B adatom layer on the (211) face of iridium (1.09 nm² surface supercell) was studied in r2SCAN+rVV10//rev-vdW-DF2, where its mean energy of formation per adsorbate from BH$_3$(g) and H$_2$(g) at 0.9 per nm² equals -2.48 eV, its mean energy of formation per adsorbate from BH$_3$(g) and H$_2$(g) at 3.7 per nm² equals -2.25 eV, its mean energy of formation per adsorbate from BH$_3$(g) and H$_2$(g) at 5.5 per nm² equals -1.93 eV and its mean energy of formation per adsorbate from BH$_3$(g) and H$_2$(g) at 23.8 per nm² equals -1.29 eV. the gas-phase dissociative electron attachment e⁻ + SiH3Et → SiH3 + C2H5⁻ was studied in CCSD(T)//ωB97X-D3(BJ) (remark: not checked against measurements), where its thermodynamic threshold energy at 0 K equals 3.79 eV. Al$_{0.75}$Sc$_{0.25}$N constrained to the flat-layered hexagonal structure and containing 6.25% Be on a cation basis plus compensating V_N on 2.08% of the N sublattice (fully relaxed Al$_{33}$Sc$_{12}$Be$_3$N$_{47}$ supercell, one special quasi-random structure) was studied in r2SCAN+rVV10, where its Q$_{Bader}$(Al), mean equals 2.51 e, its Q$_{Bader}$(Sc), mean equals 1.87 e, its Q$_{Bader}$(Be), mean equals 1.73 e and its Q$_{Bader}$(N), mean equals -2.35 e. Within LC-ωPBE, a Si dangling bond (backed by three Si, a centre of the Pb family) near the interface of SiO$_2$ on Si$_{0.75}$Ge$_{0.25}$(110) coherently strained to Si (0.9 Å into the Si0.75Ge0.25 from interface 1, total charge 0, reaction: Si• + HF → Si-F + H) (remark: one path at one site in one model; the released atom ends up bonded, not free; not checked against measurements) is found to have an E$_a$,fwd of 1.21 eV, an E$_{TS}$ − E$_{FS}$ of 1.26 eV and an E$_{FS}$ − E$_{IS}$ of -0.04 eV.